DFT results

According to r2SCAN ΔSCF on r2SCAN+rVV10 geometries, a surface Hf atom (bonded to 6 O, and to N of the adsorbate; 1.5 Å below the adsorbate-free surface's top heavy atom) beside the adsorbed product of the step O-Hf(NEt2)3* + H2O → O-Hf(NEt2)2(OH)* + HNEt2 (earlier: Hf(NEt2)4 binds at O-H and loses NEt2 as HNEt2) on hydroxylated monoclinic HfO2(-111), with 2.3 terminal OH and 2.3 bridging OH per nm² (coverage 0.76 per nm²) (remark: its lab check passed, but had no case like this; its calibration, in a metal, may not carry over; the product may have lower forms; less sure for a transition metal in a compound) has a Hf 4f7/2 core-electron binding energy (CEBE) from the adsorbate-free substrate's vacuum level on a scale anchored to one measured line of 21.43 eV.
At the HSE06 ΔSCF on r2SCAN+rVV10 geometries level, a Hf atom (in CH3Cl2HfO; bonded to O and 2 Cl, and to 2 O of the surface) of the adsorbed product of the step O-HfCl3* + MeOH → O-HfCl2(OMe)* + HCl (earlier: HfCl4 binds at O-H and loses Cl as HCl) on (101) face of alpha-cristobalite SiO$_2$ carrying 4.9 hydroxyls per square nanometre as single silanols (coverage = 0.61/nm2) (remark: its lab check passed, but had no case like this; its calibration, in a metal, may not carry over; the product may have lower forms; less sure for a transition metal in a compound) shows a Hf 4f7/2 core-electron binding energy (CEBE) from the adsorbate-free substrate's vacuum level on a scale anchored to one measured line of 22.84 eV.
According to r2SCAN ΔSCF on r2SCAN+rVV10 geometries, a Hf atom (in C7H14HfN3; bonded to 3 N and 5 C, and to N of the surface) of the adsorbed product of the step N-Hf(C5H5)(NMe2)2* + N2H4 → N-Hf(C5H5)(NMe2)(NHNH2)* + HNMe2 (earlier: HfCp(NMe2)3 binds at N-H and loses NMe2 as HNMe2) on β-Si$_3$N$_4$ (0001) facet functionalized with NH$_2$ at 6.0/nm² and NH at 6.0/nm² (coverage = 0.67/nm2) (remark: its lab check passed, but had no case like this; its calibration, in a metal, may not carry over; the product may have lower forms; less sure for a transition metal in a compound) has a Hf 4f7/2 core-electron binding energy (CEBE) from the adsorbate-free substrate's vacuum level on a scale anchored to one measured line of 19.68 eV.
At the PBEsol ΔSCF on r2SCAN+rVV10 geometries level, a Hf atom (bonded to 4 N, and to 2 Ru of the surface) of intact adsorbed Hf(NMe2)4 on (0001) surface of ruthenium with every fcc hollow occupied by one hydrogen atom (coverage = 0.99/nm2) (remark: its lab check passed, but had no case like this; partly dissociated, with a bond stretched by over 18%; its calibration, in a metal, may not carry over; a bond of the surface opens; less sure for a transition metal in a compound) shows a binding energy of the Hf 4f7/2 photoemission line (zero at the Fermi level, calibrated using one measured line) of 15.20 eV.
According to HSE06 ΔSCF on r2SCAN+rVV10 geometries, a Hf atom (bonded to 4 Cl, and to 2 O of the surface) of intact adsorbed HfCl4 on am-InGaZnO$_4$ with a surface OH concentration of 6.9 per nm² (coverage = 0.86/nm2) (remark: its lab check passed, but had no case like this; one small patch, and a learned potential made the glass; the surface is metastable, as it has a lower form; its calibration, in a metal, may not carry over; a bond of the surface opens; less sure for a transition metal in a compound) has a Hf 4f7/2 core-electron binding energy (CEBE) from the adsorbate-free substrate's vacuum level on a scale anchored to one measured line of 21.30 eV.
At the RPBE ΔSCF on r2SCAN+rVV10 geometries level, a Hf atom (bonded to 4 I, and to 4 Mo of the surface) of intact adsorbed HfI4 on bare Mo(110) (coverage 0.89 per nm²) (remark: its lab check passed, but had no case like this; partly dissociated, with a bond stretched by over 18%; its calibration, in a metal, may not carry over; less sure for a transition metal in a compound) shows a binding energy of the Hf 4f7/2 photoemission line (zero at the Fermi level, calibrated using one measured line) of 15.04 eV.